Computed values

Sc5Bi4Se (I4/mmm, tetragonal) was studied in PBEsol, where its density of states N(E) averaged over approximately E_F ± 0.2 eV equals 0.304 states/eV per atom, its arithmetic mean of the Voigt and Reuss shear moduli equals 35.80 GPa, its polycrystalline Young's modulus (Hill) equals 91.26 GPa, its C11 equals 108.9 GPa, its C12 equals 66.71 GPa and its C13 equals 24.66 GPa. Within MVS, the (010) surface of Rh5Sn (C2/m, monoclinic) (3.9 Å thick) is found to have a density of states N(E) averaged over approximately E_F ± 0.2 eV of 1.937 states/eV per atom. The (100) surface of LaAuZn2Ge (I4mm, tetragonal) (4.2 Å thick) was studied in TM, where its density of states N(E) averaged over approximately E_F ± 0.2 eV equals 0.795 states/eV per atom. The (11-20) surface of La2CoMnO6 (R-3, rhombohedral) (10.9 Å thick) was studied in PBEsol, where its density of states N(E) averaged over approximately E_F ± 0.2 eV equals 0.410 states/eV per atom, its spin polarisation in the vicinity of the Fermi level equals -35.29 % and its maximum spin magnetic moment on a single atom equals 2.881 μ_B. Within mBEEF, the (010) surface of Sc5HfZn6 (Cmmm, orthorhombic) (7.0 Å thick) is found to have a density of states N(E) averaged over approximately E_F ± 0.2 eV of 0.988 states/eV per atom. TiNbNi (Ima2, orthorhombic) was studied in HLE17, where its density of states N(E) averaged over approximately E_F ± 0.2 eV equals 1.166 states/eV per atom. The (100) surface of Nb2Ti3C5 (C2/m, monoclinic) (8.9 Å thick) was studied in r²SCAN, where its density of states N(E) averaged over approximately E_F ± 0.2 eV equals 0.321 states/eV per atom. The (110) surface of MoIr (P4/mmm, tetragonal) (3.9 Å thick) was studied in r2SCAN+SOC (remark: doubtful), where its density of states N(E) averaged over approximately E_F ± 0.2 eV equals 1.012 states/eV per atom.